DFT results

Crystal	Space group	Case	Functional	Remark	Result
SiGe	Pmma	at 6 GPa	PET-MAD-S 1.6 (machine-learned potential)	-	atomic volume 20 Å³ per atom
trigonal WTiSeTe3	P3m1	-	LDA	doubtful: it includes the strain energy of another functional's geometry	ΔEf -0.4 eV/atom
hexagonal Sc2AgSiN4	P-6m2	on the lattice of Sc2AgGeN4	LDA	-	calculated Eg 0.0 eV
LaYAl2O6	R32	-2% uniaxial strain along [0001]	PBE	-	strain-induced change in total energy 4.783 meV per atom; axial stress under uniaxial loading (tensile positive) -6.902 GPa
wurtzite aluminum monophosphide	-	-	WC	without LO-TO splitting	maximum zone-center phonon frequency (no LO-TO splitting) 439 1/cm
cubic SiC7	P-43m	-1% biaxial strain in the (001) plane	HSE06@PBE	-	calculated Eg 3.6 eV
rhombohedral InScGaAlO6	R3	+1.5% uniaxial strain along [0001], other dimensions held	PBEsol	-	strain-induced change in total energy 1.972 meV per atom; axial stress under uniaxial loading (tensile positive) 4.445 GPa
sinoite (disilicon dinitride oxide)	-	at 15 GPa	HSE06@PBE	-	calculated minimum vertical band gap 7.538 eV